DFT results

- SrPd3P in Cm: DFT (r2SCAN) interband ε2 averaged over 800–2500 nm 23